compound  symmetry  system  functional  result
ordered In₀.₂Ga₀.₆Al₀.₂P₀.₂As₀.₈  Cm  -  r2SCAN meta-GGA  volume 23 Å³/atom
HfPtSi2  Pmn21  Ge substituting for Si (next to 3 Hf, 4 Pt and 3 Si), 1 in 16  GGA-PBEsol  lattice constant a 4.088 Å; lattice constant b 5.702 Å; lattice constant c 5.252 Å; mean distance from the doped site to its 10 nearest neighbours 2.699 Å; change in volume per atom 0.575 %